{"compound": "hydroxylated (101) face of α-cristobalite SiO₂ with 4.9 OH nm⁻² present as single silanols", "system": "band of the O-H stretch of weakly hydrogen-bonded OH bonded to Si (the higher in wavenumber of 2 such; 2 modes per cell) at the reacting site before the step O-H* + Hf(MeCp)2Me(OMe) → O-Hf(MeCp)2(OMe)* + CH4, 1.6 nm² per periodic cell", "method": "r2SCAN+rVV10", "remark": "such values missed their lab check in r2SCAN+rVV10; rough for a hydrogen-bonded group", "anharmonic wavenumber (Morse estimate) [cm-1]": 3582}